First-principles data

A neutral Ni-on-Sc antisite defect (13-fold site) in Sc6NiGa2 (#189) (27-atom cell, from the pure elements) was studied in HSE06 (remark: doubtful: it includes the strain energy of another functional's geometry), where its energy of formation equals 0.8 eV.
a (100)-oriented YMn2B2 surface (#139) (6.9 Å film) was studied in mBEEF (remark: doubtful), where its workfunction equals 3.9 eV.
Within GGA-PBEsol, Co substituting for Al (next to 6 Al and 8 Ru) in Ru2Al3 (I4/mmm) (1 in 15) is found to have a substitution energy E_sub of 2.2 eV.
The (001) surface of V7W2Mo2 (C2/m) (17.1 Å film) was studied in r²SCAN+rVV10, where its D(E) averaged from about 0.2 eV below to about 0.2 eV above EF equals 0.933 states/eV per atom.
S substituting for O in La5Si3O (P63/mcm) (1 in 4) was studied in r²SCAN+rVV10, where its substitution energy E_sub equals 1.7 eV.
Nb2CrMn3Ru6 (C2/m) was studied in GGA-PBEsol, where its volumetric mass density equals 10.12 g cm⁻³, its average nearest-neighbor distance equals 2.592 Å, its lattice parameter along the a axis equals 8.608 Å, its unit-cell parameter b equals 5.976 Å, its unit-cell parameter c equals 6.727 Å and its lattice angle β of the conventional cell equals 106.9 deg.
Within r²SCAN, a (001)-oriented Co2Cu5 surface (#12) (7.6 Å film) is found to have a surface formation energy of 2.6 J/m2.
Zn on the Zr site in ZrS3 (zirconium trisulfide) (#11) (1 in 8) was studied in rVV10, where its substitution energy E_sub equals 5.5 eV.
3R-calcium digermanide was studied in r²SCAN, where its D(E) averaged from about 0.2 eV below to about 0.2 eV above EF equals 0.158 states/eV per atom and its mean Fermi speed equals 4.320 10⁵ m/s.
Within HISS, a two-dimensional structure of FeWO4Cl (#129) (2 layers) (remark: not the ground state) is found to have a directionally averaged hole effective mass (harmonic mean) of 4.228 m₀ and a highest spin magnetic moment among all atomic sites of 4.170 μB.
Within BEEF-vdW, Ru substituting for Fe in MnFe2Co2Ni7 (P4/mmm) (1 in 8) is found to have a D(E) averaged from about 0.4 eV below to about 0.4 eV above EF of 0.907 states/eV per atom, a spin polarisation near the Fermi level of -26.27 %, a total spin moment per cell of 62.47 μB and a highest spin magnetic moment among all atomic sites of 3.272 μB.
Within HSE06, CaYAuSeTe2 (#63) is found to have a calculated largest eigenvalue gap in the neighborhood of the Fermi level of 1.349 eV and a calculated HOMO-LUMO gap of 1.349 eV.
The (010) surface of PtNi2 (C2/m) (3.7 Å film) was studied in PET-OMat-S (machine-learned potential), where its surface formation energy equals 2.1 J/m2.
Within r²SCAN, neutral Li at an interstitial site in Ga5PAs2Sb2 (#1) (30-atom cell) is found to have a displacement d_max of the most displaced host atom of 0.113 Å.
Ir on the Co site in CoPt7 (#225) (1 in 4) was studied in r²SCAN, where its lattice parameter along the a axis equals 7.832 Å, its doped-site bond distance d_avg, averaged over the 12 nearest neighbours equals 2.784 Å and its relative change in mean atomic volume equals 0.468 %.
Within HSE06, a (100)-oriented BaNi2Ga2 surface (#139) (4.2 Å film) (remark: doubtful) is found to have a D(E) averaged from about 0.2 eV below to about 0.2 eV above EF of 0.566 states/eV per atom.